DFT results

At the r2SCAN+rVV10 level, the reaction Si-O + HCl → Si-Cl + H-O of one molecule with one Si-O bond in a-SiO$_2$ (1 OH per 6 Si, Si$_{36}$O$_{75}$H$_6$ supercell) (at the top of the reaction barrier for one typical 1.59 Å bond, first shell of attacked Si: 4 O, of departing O: 2 Si, starting angle at O 172°) (remark: the glass is a bond-switching model; the attacked bond doesn't fully break) shows a Bader charge of the attacked Si of 3.22 e, a Bader charge of the leaving O of -1.52 e, a Bader charge of the molecule's Cl of -0.73 e and a Bader charge of the transferred H of 0.68 e.
At the r2SCAN+rVV10 level, the reaction Si-O + H2O → Si-OH + H-O of one molecule with one Si-O bond in amorphous SiO2 of ordinary density, built by bond switching (at one 1.6 Å bond picked as typical, with the attacked Si bonded to 4 O, and the leaving O to 2 Si at an angle of 156° to the bond, with the molecule beside it, before it reacts) (remark: the glass is a bond-switching model) shows a Bader charge of the attacked Si of 3.27 e, a Bader charge of the leaving O of -1.63 e, a Bader charge of the molecule's O of -1.27 e and a Bader charge of the transferred H of 0.63 e.
At the r2SCAN+rVV10 level, the reaction Si-C + H2 → Si-H + H-C of one molecule with one Si-C bond in amorphous SiOCN with 11% H (modelled as Si40O40N18C10H14) (at one 1.99 Å bond picked for a low transition state, with the attacked Si bonded to 2 O, 1 N and 1 C, and the leaving C to 4 Si at angles of 101°, 109° and 119° to the bond, with the molecule beside it, before it reacts) (remark: the glass is a bond-switching model) shows a Bader charge of the attacked Si of 3.05 e, a Bader charge of the leaving C of -2.66 e, a Bader charge of the molecule's attacking H of -0.02 e and a Bader charge of the transferred H of 0.03 e.
At the r2SCAN+rVV10 level, the reaction Si-O + H2O → Si-OH + H-O of one molecule with one Si-O bond in organosilicate glass (SiCOH) with CH3/Si = 1/3 (Si$_{30}$C$_{10}$O$_{55}$H$_{30}$ model) (at the top of the reaction barrier for one typical 1.62 Å bond, first shell of attacked Si: 4 O, of departing O: 2 Si, starting angle at O 132°) (remark: the glass is a bond-switching model) shows a Bader charge of the attacked Si of 3.27 e, a Bader charge of the leaving O of -1.53 e, a Bader charge of the molecule's O of -1.37 e and a Bader charge of the transferred H of 0.67 e.
According to r2SCAN+rVV10, the reaction Si-O + HF → Si-F + H-O of one molecule with one Si-O bond in porous organosilicate glass (SiCOH) with two methyl groups to three Si (modelled as Si27C18O45H54) (at one 1.62 Å bond picked as typical, with the attacked Si bonded to 3 O and 1 C, and the leaving O to 2 Si at an angle of 141° to the bond, with the molecule beside it, before it reacts) (remark: the glass is a bond-switching model) has a Bader charge of the attacked Si of 3.14 e, a Bader charge of the leaving O of -1.63 e, a Bader charge of the molecule's F of -0.80 e and a Bader charge of the transferred H of 0.76 e.
At the r2SCAN+rVV10 level, the reaction Si-N + H2O → Si-OH + H-N of one molecule with one Si-N bond in amorphous hydrogenated silicon carbonitride (a-SiCN:H) containing 21 at.% hydrogen (Si$_{46}$N$_{32}$C$_{26}$H$_{28}$ model) (at one 1.79 Å bond picked for a low transition state and for a low product, with the attacked Si bonded to 1 H and 3 N, and the leaving N to 3 Si at angles of 89° and 120° to the bond, at the transition state) (remark: the glass is a bond-switching model; the highest of 2 saddles) shows a Bader charge of the attacked Si of 2.96 e, a Bader charge of the leaving N of -2.29 e, a Bader charge of the molecule's O of -1.30 e and a Bader charge of the transferred H of 0.61 e.
According to r2SCAN+rVV10, the reaction Si-C + CH3OH → Si-OCH3 + H-C of one molecule with one Si-C bond in amorphous hydrogenated silicon carbonitride (a-SiCN:H) containing 39 at.% hydrogen (Si$_{36}$N$_{22}$C$_{28}$H$_{54}$ model) (product state for one representative 1.89 Å Si–C bond, attacked Si initially coordinated by 3 N and 1 C, leaving C by 2 H and 2 Si at 107°, 110° and 115° to that bond) (remark: the glass is a bond-switching model) has a Bader charge of the attacked Si of 3.12 e, a Bader charge of the leaving C of -0.64 e, a Bader charge of the molecule's O of -1.40 e and a Bader charge of the transferred H of 0.02 e.
According to r2SCAN+rVV10, the reaction Si-O + HBr → Si-Br + H-O of one molecule with one Si-O bond in organosilicate glass (SiCOH) with CH2 as a quarter of its bridges (modelled as Si32C16O48H32) (at one 1.62 Å bond picked as typical, with the attacked Si bonded to 4 O, and the leaving O to 2 Si at an angle of 136° to the bond, at the transition state) (remark: the glass is a bond-switching model; the attacked bond doesn't fully break) has a Bader charge of the attacked Si of 3.17 e, a Bader charge of the leaving O of -1.52 e, a Bader charge of the molecule's Br of -0.68 e and a Bader charge of the transferred H of 0.66 e.
At the r2SCAN+rVV10 level, the reaction Si-O + HF → Si-F + H-O of one molecule with one Si-O bond in amorphous Si-O-C network in which 9% of the atoms are C and none are H (model stoichiometry Si$_{42}$C$_{10}$O$_{64}$) (transition state for one 1.67 Å Si–O bond chosen for a low TS energy, attacked Si bonded to 4 O, leaving O bonded to 2 Si with a bond angle of 133°) (remark: the glass is a bond-switching model) shows a Bader charge of the attacked Si of 3.26 e, a Bader charge of the leaving O of -1.55 e, a Bader charge of the molecule's F of -0.79 e and a Bader charge of the transferred H of 0.71 e.
At the r2SCAN+rVV10 level, the reaction Si-O + H2O → Si-OH + H-O of one molecule with one Si-O bond in a-Si$_4$O$_5$N$_2$ (at one 1.67 Å bond picked for a low product, with the attacked Si bonded to 3 O and 1 N, and the leaving O to 2 Si at an angle of 91° to the bond, at the transition state) (remark: a learned potential made the glass; the highest of 3 saddles) shows a Bader charge of the attacked Si of 3.21 e, a Bader charge of the leaving O of -1.55 e, a Bader charge of the molecule's O of -1.42 e and a Bader charge of the transferred H of 0.70 e.
At the r2SCAN+rVV10 level, the reaction Si-H + H2 → Si-H + H2 of one molecule with one Si-H bond in hydrogenated amorphous silicon carbide (SiC:H) with 42% H (modelled as Si40C44H60) (at one 1.5 Å bond picked for a low product, with the attacked Si bonded to 1 H and 3 C, and the leaving H to 1 Si, with the molecule beside it, before it reacts) (remark: the glass is a bond-switching model) shows a Bader charge of the attacked Si of 2.70 e, a Bader charge of the leaving H of -0.67 e, a Bader charge of the molecule's attacking H of -0.02 e and a Bader charge of the transferred H of 0.02 e.
At the r2SCAN+rVV10 level, the reaction Si-N + CH3OH → Si-OCH3 + H-N of one molecule with one Si-N bond in hydrogenated amorphous silicon nitride (SiN:H) with 20% H (modelled as Si44N62H26) (at one 1.76 Å bond picked as typical, with the attacked Si bonded to 4 N, and the leaving N to 3 Si at angles of 120° and 122° to the bond, with the molecule beside it, before it reacts) (remark: the glass is a bond-switching model; other bonds change too) shows a Bader charge of the attacked Si of 3.08 e, a Bader charge of the leaving N of -2.29 e, a Bader charge of the molecule's O of -1.25 e and a Bader charge of the transferred H of 0.64 e.
At the r2SCAN+rVV10 level, the reaction Si-O + H2 → Si-H + H-O of one molecule with one Si-O bond in a-Si$_2$N$_2$O (unreacted molecule next to one representative bond, d(Si–O) = 1.6 Å, ∠Si–O–Si = 145°, attacked Si bound to 3 O + 1 N, leaving O to 2 Si) (remark: a learned potential made the glass) shows a Bader charge of the attacked Si of 3.23 e, a Bader charge of the leaving O of -1.65 e, a Bader charge of the molecule's attacking H of -0.02 e and a Bader charge of the transferred H of 0.00 e.
At the r2SCAN+rVV10 level, the reaction Si-O + H2O → Si-OH + H-O of one molecule with one Si-O bond in a-Al$_2$SiO$_5$ (local environment of one typical 1.6 Å bond before the molecule approaches: 4 O around the attacked Si, 2 Si around the departing O, with a 137° bond angle at the latter) (remark: a learned potential made the glass) shows a Bader charge of the attacked Si of 3.25 e and a Bader charge of the leaving O of -1.64 e.
According to r2SCAN+rVV10, the reaction Si-O + H2O → Si-OH + H-O of one molecule with one Si-O bond in borosilicate glass with an atomic ratio B:Si = 4:15 (modeled as Si$_{30}$B$_8$O$_{72}$) (at the top of the reaction barrier for one typical 1.63 Å bond, first shell of attacked Si: 4 O, of departing O: 2 Si, starting angle at O 124°) (remark: the glass is a bond-switching model; a higher saddle may lie on the way) has a Bader charge of the attacked Si of 3.26 e, a Bader charge of the leaving O of -1.55 e, a Bader charge of the molecule's O of -1.39 e and a Bader charge of the transferred H of 0.67 e.
At the r2SCAN+rVV10 level, the reaction Si-Si + H2O → Si-OH + H-Si of one molecule with one Si-Si bond in Si$_{44}$O$_{66}$ model of amorphous SiOₓ with x = 1.5 (at one 2.31 Å bond picked as typical, with the attacked Si bonded to 1 O and 3 Si, and the leaving Si to 3 O and 1 Si at angles of 105°, 111° and 116° to the bond, before the molecule comes) (remark: the glass is a bond-switching model) shows a Bader charge of the attacked Si of 1.27 e and a Bader charge of the leaving Si of 2.32 e.
At the r2SCAN+rVV10 level, the reaction Si-O + HF → Si-F + H-O of one molecule with one Si-O bond in Si$_{40}$O$_{70}$ model of amorphous SiOₓ with x = 1.75 (at one 1.63 Å bond picked for a low product, with the attacked Si bonded to 4 O, and the leaving O to 2 Si at an angle of 139° to the bond, with the molecule beside it, before it reacts) (remark: the glass is a bond-switching model) shows a Bader charge of the attacked Si of 3.26 e, a Bader charge of the leaving O of -1.63 e, a Bader charge of the molecule's F of -0.80 e and a Bader charge of the transferred H of 0.76 e.
According to r2SCAN+rVV10, the reaction Si-Si + H2O → Si-OH + H-Si of one molecule with one Si-Si bond in hydrogenated amorphous silicon, with 10% H (modelled as H12Si108) (at one 2.34 Å bond picked as typical, with the attacked Si bonded to 4 Si, and the leaving Si to 4 Si at angles of 106°, 106° and 109° to the bond, in the product) (remark: a learned potential made the glass; other bonds change too) has a Bader charge of the attacked Si of 0.90 e, a Bader charge of the leaving Si of 0.17 e, a Bader charge of the molecule's O of -1.48 e and a Bader charge of the transferred H of -0.73 e.
According to r2SCAN+rVV10, the reaction Si-F + NH3 → Si-NH2 + HF of one molecule with one Si-F bond in amorphous silicon oxyfluoride (SiOF) whose F atomic fraction is 7% (represented by Si$_{36}$F$_8$O$_{68}$) (at one 1.58 Å bond picked as typical, with the attacked Si bonded to F at 1.58, O at 1.60, O at 1.62 and O at 1.62 Å, and the leaving F to 1 Si, at the transition state) (remark: the glass is a bond-switching model) has a Bader charge of the attacked Si of 3.24 e, a Bader charge of the leaving F of -0.80 e, a Bader charge of the molecule's N of -1.53 e and a Bader charge of the transferred H of 0.60 e.
At the r2SCAN+rVV10 level, the reaction Si-CH3 + H2O → Si-OH + CH4 of one molecule with one Si-CH3 bond in OSG (SiCOH) with one methyl group per Si atom (modeled as Si$_{22}$C$_{22}$O$_{33}$H$_{66}$) (at one 1.85 Å bond picked for a low transition state, with the attacked Si bonded to 2 O and 2 C, and the leaving C to 3 H and 1 Si at angles of 111°, 111° and 113° to the bond, before the molecule comes) (remark: the glass is a bond-switching model) shows a Bader charge of the attacked Si of 3.04 e and a Bader charge of the leaving C of -0.73 e.